Computed values

## Cd3SiO5 [P4/nmm], (101) surface plane
DFT-r2SCAN results
remark: may be polar
surface energy: 1.51 J/m2